YTeCl, atomically thin sheet by GGA-PBEsol (remark: doubtful) → electron affinity 4.4 eV
Ga4TeSeS2, atomically thin sheet, -0.75% uniaxial strain along a shortest lattice vector by MS2 (remark: doubtful) → electron affinity 3.8 eV